CdTe, Hf migration by the interstitial mechanism, zinc-blende, charge +4 by RPA+ on r²SCAN's orbitals (remark: this method missed its lab check) => barrier to long-range migration in 3D 1.81 eV
RbNdTa2O7 (P4/mmm), (102) surface, ending in half a plane of O over O and O, from the bulk band edges by HSE06 (remark: 4f levels left out) => ionization energy 7.27 eV
diamond-cubic Ge (Fd-3m), Al on Ge's site next to interstitial F by HSE06 => (0/−2) level relative to the valence band maximum 0.57 eV, (0/−2) level's depth below the conduction band minimum 0.18 eV
Pt₂SiTb (#62), (1 0 0) surface, Tb termination above Si by r²SCAN => outward relaxation of surface Tb atoms relative to the slab center -0.22 angstrom